Simulation summary

Compound & Space group & Case & Functional & Remark & Result \\
\hline
4H-SiC & #186 & sulfur–titanium complex (S_C–Ti_Si), 4H polytype, charge +2, on the C site with 4 Si at 1.89 Å and the Si site with 4 C at 1.88 to 1.89 Å, atom: S with 3 Si at 2.19 Å and 1 Ti at 2.46 Å, part of the defect & r²SCAN ΔSCF & such values missed their lab check, which had only other elements & S 2p core-level binding energy shift relative to substitutional S on the C site in charge state +2 -0.47 eV; initial-state component of the S 2p XPS chemical shift, referenced to sulfur substituting for carbon in the +2 charge state -0.44 eV; final-state contribution to the S 2p core-level shift relative to S on the C site in charge state +2 -0.03 eV \\
monoclinic HfO₂ & #14 & lanthanum–sulfur complex (La_Hf–S_O), charge +1, on the O site with 3 Hf at 2.04 to 2.14 Å, atom: S with 1 O at 1.72 Å, 4 Hf at 2.52 to 3.31 Å and 1 La at 3.23 Å, part of the defect & PBEsol ΔSCF on r²SCAN geometries & such values missed their lab check, which had only other elements & S 2p core-level binding energy shift relative to substitutional S on the O site in charge state 0 2.82 eV \\